DFT-HSE06 run on La2ZrO5 (space group C2/c) finished: total magnetic moment per atom = 0.00 Bohr magnetons per atom